First-principles data

Q: What does r2SCAN give for neutral antimony on the palladium site (Sb_Pd) (site 3 of 5) in Pd12Au3Sb (space group P4/mmm) (32-atom cell)?
A: The D(E) averaged from about 0.4 eV below to about 0.4 eV above EF is 0.810 states/eV per atom.

Task: estimate the optB88-vdW result for bromine substituting for tellurium (Br_Te) (3-fold site) in Sn2Te3 (space group R-3m) (1 in 21).
Answer: D(E) averaged from about 0.4 eV below to about 0.4 eV above EF 0.508 states/eV per atom

Task: estimate the optB88-vdW result for Ga13C2 (space group R-3m).
Answer: D(E) averaged from about 0.4 eV below to about 0.4 eV above EF 0.291 states/eV per atom

Q: What does LDA give for tin substituting for aluminum (Sn_Al) (3-fold site) in BaSr4InAl5 (space group P-6m2) (1 in 20)?
A: The D(E) averaged from about 0.4 eV below to about 0.4 eV above EF is 0.590 states/eV per atom.

Q: What does r2SCAN give for VFe8 (space group I4/mmm) (remark: doubtful)?
A: The D(E) averaged from about 0.4 eV below to about 0.4 eV above EF is 0.604 states/eV per atom, the spin polarisation near the Fermi level is -39.34 % and the maximum spin magnetic moment on a single atom is 2.654 μB.

Task: estimate the HSE06 result for LuCoH3 (space group Cmcm).
Answer: D(E) averaged from about 0.4 eV below to about 0.4 eV above EF 0.099 states/eV per atom

Q: What does HISS give for TiIrZn2 (space group F-43m)?
A: The D(E) averaged from about 0.4 eV below to about 0.4 eV above EF is 0.505 states/eV per atom.

Q: What does SG4 give for a neutral copper monovacancy (V_Cu) (next to 8 Cu and 4 Pd) in RhPdCu6 (space group P4/mmm) (32-atom cell)?
A: The D(E) averaged from about 0.4 eV below to about 0.4 eV above EF is 0.716 states/eV per atom.

Q: What does r²SCAN+SOC give for TaMoSi (space group P-62m)?
A: The D(E) averaged from about 0.4 eV below to about 0.4 eV above EF is 0.354 states/eV per atom.

Task: estimate the HSE06 result for palladium substituting for platinum (Pd_Pt) in LaPt4Ag (space group F-43m) (1 in 16).
Answer: D(E) averaged from about 0.4 eV below to about 0.4 eV above EF 0.486 states/eV per atom

Q: What does LDA give for PtCu4Ni2 (space group P-1)?
A: The D(E) averaged from about 0.4 eV below to about 0.4 eV above EF is 0.885 states/eV per atom.

Q: What does PBEsol give for indium substituting for bismuth (In_Bi) in NiBiTe (space group P3m1) (1 in 9)?
A: The D(E) averaged from about 0.4 eV below to about 0.4 eV above EF is 0.471 states/eV per atom.

Q: What does HSE03 give for Ti2NbIn (space group P4/mmm)?
A: The D(E) averaged from about 0.4 eV below to about 0.4 eV above EF is 0.851 states/eV per atom.

Task: estimate the r2SCAN result for LiSr2RuO6 (space group Fm-3m).
Answer: D(E) averaged from about 0.4 eV below to about 0.4 eV above EF 0.488 states/eV per atom

Task: estimate the r2SCAN result for a neutral oxygen monovacancy (V_O) (next to 1 Ir and 1 W) in IrWO5 (space group Amm2) (28-atom cell).
Answer: D(E) averaged from about 0.4 eV below to about 0.4 eV above EF 0.297 states/eV per atom

Q: What does HISS give for tantalum substituting for zirconium (Ta_Zr) in Zr2MnIr2NiAl2 (space group P-4m2) (1 in 8)?
A: The D(E) averaged from about 0.4 eV below to about 0.4 eV above EF is 0.235 states/eV per atom.

Task: estimate the GAM result for a neutral lanthanum monovacancy (V_La) in CaLa2SbN (space group P4/mmm) (30-atom cell).
Answer: D(E) averaged from about 0.4 eV below to about 0.4 eV above EF 0.895 states/eV per atom

Q: What does AM05 give for Ti2TaVN2 (space group P4mm)?
A: The D(E) averaged from about 0.4 eV below to about 0.4 eV above EF is 0.539 states/eV per atom.

Task: estimate the PBEsol result for a neutral In vacancy (site 1 of 3) in In3NAsSb (space group Cm) (36-atom cell).
Answer: D(E) averaged from about 0.4 eV below to about 0.4 eV above EF 0.147 states/eV per atom

Task: estimate the HSE06 result for palladium substituting for tantalum (Pd_Ta) in rocksalt TaC (1 in 16).
Answer: D(E) averaged from about 0.4 eV below to about 0.4 eV above EF 0.298 states/eV per atom

Q: What does PBEsol give for Na substituting for Al in purple plague (AuAl2) (space group Fm-3m) (3.12% Na) (remark: doubtful)?
A: The D(E) averaged from about 0.4 eV below to about 0.4 eV above EF is 0.347 states/eV per atom.

Q: What does HSE06 give for a neutral tantalum monovacancy (V_Ta) in Ti2TaSn (space group P42/mmc) (32-atom cell)?
A: The D(E) averaged from about 0.4 eV below to about 0.4 eV above EF is 0.988 states/eV per atom.

Q: What does PBEsol+SOC give for copper substituting for nickel (Cu_Ni) (site 1 of 5) in Fe3CoNi12 (space group P4/mmm) (8.33% Cu)?
A: The D(E) averaged from about 0.4 eV below to about 0.4 eV above EF is 1.071 states/eV per atom, the total spin magnetic moment of the cell is 17.07 μB, the maximum spin magnetic moment on a single atom is 2.836 μB and the magnitude of the largest atomic orbital magnetic moment is 0.114 μB.

Task: estimate the r2SCAN result for sulfur substituting for oxygen (S_O) (site 2 of 2) in CrO2 (space group Pnma) (12.5% S).
Answer: D(E) averaged from about 0.4 eV below to about 0.4 eV above EF 0.343 states/eV per atom, spin polarisation near the Fermi level 90.58 % and maximum spin magnetic moment on a single atom 2.415 μB

Q: What does r²SCAN+SOC give for a neutral strontium interstitial (Sr_i) in Sr2AuAg3Al4 (space group P-4m2) (30-atom cell)?
A: The D(E) averaged from about 0.4 eV below to about 0.4 eV above EF is 0.405 states/eV per atom.

Task: estimate the r²SCAN+SOC result for a neutral zirconium monovacancy (V_Zr) (site 1 of 2) in Zr4InC2Se (space group P-6m2) (32-atom cell).
Answer: D(E) averaged from about 0.4 eV below to about 0.4 eV above EF 0.302 states/eV per atom

Task: estimate the rVV10 result for a neutral Pu vacancy in PuTe2 (space group P4/nmm) (24-atom cell).
Answer: D(E) averaged from about 0.4 eV below to about 0.4 eV above EF 1.591 states/eV per atom, spin polarisation near the Fermi level 83.87 %, total spin magnetic moment of the cell 34.11 μB and maximum spin magnetic moment on a single atom 4.912 μB

Q: What does revTPSS give for ZrNbSi4 (space group F222)?
A: The D(E) averaged from about 0.4 eV below to about 0.4 eV above EF is 0.254 states/eV per atom.

Task: estimate the HSE06 result for mercury substituting for gallium (Hg_Ga) in HfTi2Ga2 (space group P4/mbm) (12.5% Hg) (remark: doubtful: the cells may differ in a second way, such as a distortion that only some of them made, so their differences needn't come from the stated change).
Answer: D(E) averaged from about 0.4 eV below to about 0.4 eV above EF 0.679 states/eV per atom

Q: What does r²SCAN+rVV10 give for O substituting for N (site 2 of 2) in Ta2WCN2 (space group P1) (1 in 12)?
A: The D(E) averaged from about 0.4 eV below to about 0.4 eV above EF is 0.187 states/eV per atom.

Task: estimate the PBEsol result for a neutral lanthanum interstitial (La_i) in La2Pd6Sn (space group P-3) (27-atom cell) (remark: doubtful: the average over energy may be far from the value at the Fermi level itself, and can even change the other way).
Answer: D(E) averaged from about 0.4 eV below to about 0.4 eV above EF 0.505 states/eV per atom

Task: estimate the r²SCAN+D3(BJ) result for a neutral zinc monovacancy (V_Zn) in RhAuCuZn (space group F-43m) (32-atom cell).
Answer: D(E) averaged from about 0.4 eV below to about 0.4 eV above EF 0.416 states/eV per atom